First-principles data

Within r2SCAN, HfLaNbO6 (P-31c) (at 600 K) is found to have a phononic part of the thermal conductivity of 2.0 W m-1 K-1, a κ_lat without phonon-isotope scattering of 2.0 W m-1 K-1, a lattice thermal conductivity of a polycrystal with 100 nm grains of 1.8 W m-1 K-1, a lattice thermal diffusivity of 0.75 mm²/s, an isochoric volumetric heat capacity of 2.70 MJ/(m³ K) and a Cv-weighted anharmonic phonon linewidth as % of frequency of 6.6.

BiLiSr (Pnma) was studied in r²SCAN+rVV10 and r²SCAN, where its wavenumber ν̃ of the most intense IR line equals 100 cm-1, its integrated intensity of the strongest infrared absorption band equals 125 km/mol, its sum of IR intensities equals 633 km/mol and its maximum polar LO phonon wavenumber equals 331 cm-1.

Within r2SCAN, AuCaSb (P63/mmc) (remark: has imaginary modes; may be too low, without LO-TO splitting) is found to have a frequency of the highest phonon mode of 207 cm-1.

Ge2SSe3 (Cm) was studied in r²SCAN + spin-orbit coupling, where its undoped Seebeck coefficient along the best-conducting direction at 900 K equals -624 μV K⁻¹, its Seebeck coefficient S of the undoped material at 900 K along the axis of second-highest conductivity equals -432 μV K⁻¹ and its undoped Seebeck coefficient along the third-best conducting direction at 900 K equals -385 μV K⁻¹.

Within r²SCAN + spin-orbit coupling, electrons in α-YSF (P4/nmm) is found to have a thermoelectric power at 900 K and a carrier density of 1e+18 cm⁻³ of -536 μV K⁻¹, a thermoelectric power at 900 K and a carrier density of 1e+19 cm⁻³ of -339 μV K⁻¹ and a thermoelectric power at 900 K and a carrier density of 1e+20 cm⁻³ of -156 μV K⁻¹.

Within r2SCAN, Ni3RhSc4 (Pmmm) is found to have a room-temperature resistivity of 9.4 μΩ cm.

Conduction-band electrons in Ag2AlF5 (Immm) was studied in HSE06 + spin-orbit coupling, where its thermoelectric power at 600 K and a carrier density of 1e+18 cm⁻³ equals -514 μV K⁻¹, its thermoelectric power at 600 K and a carrier density of 1e+19 cm⁻³ equals -318 μV K⁻¹ and its thermoelectric power at 600 K and a carrier density of 1e+20 cm⁻³ equals -139 μV K⁻¹.

Within r2SCAN, CdS4Zn3 (P-43m) is found to have a wavenumber ν̃ of the most intense IR line of 259 cm-1, an integrated intensity of the strongest infrared absorption band of 2184 km/mol, a sum of IR intensities of 2204 km/mol and a maximum polar LO phonon wavenumber of 329 cm-1.

Within r²SCAN+U and HSE06, Cs2MnF6 (Fm-3m) is found to have a total (electronic + ionic) dielectric constant of 5.0.

Hole carriers in Cs2O3Pb (Cmcm) was studied in HSE06 + spin-orbit coupling, where its thermoelectric power at 900 K and a carrier density of 1e+18 cm⁻³ equals 744 μV K⁻¹, its thermoelectric power at 900 K and a carrier density of 1e+19 cm⁻³ equals 545 μV K⁻¹, its thermoelectric power at 900 K and a carrier density of 1e+20 cm⁻³ equals 347 μV K⁻¹ and its thermoelectric power at 900 K and a carrier density of 1e+21 cm⁻³ equals 149 μV K⁻¹.

Within r²SCAN+rVV10, CuInSe4Si (I-4) (at 600 K) is found to have a median free path ℓ of the phonons that carry heat of 46 nm, a κ-weighted median phonon speed of 2.0 km/s and a median lifetime of the phonons responsible for heat conduction of 19 ps.

C2H6KN4O4P (Fdd2) was studied in r²SCAN+rVV10 and r²SCAN, where its elastic stiffness constant C11 equals 48.1 GPa, its elastic stiffness constant C12 equals 22.8 GPa, its elastic stiffness constant C13 equals 28.5 GPa, its elastic stiffness constant C22 equals 72.8 GPa, its elastic stiffness constant C23 equals 17.7 GPa and its elastic stiffness constant C33 equals 39.4 GPa.